According to HISS, H_i in amorphous InGaZnO4 generated with a cooling rate of 3 K/ps (mean over samples) (remark: a learned potential made the glass; not checked against measurements; some of its traps are shallow in r2SCAN, and may ionise in a larger cell) has a (+1/-1) charge transition level below the conduction band minimum, between the most stable site of each charge state of -0.36 eV.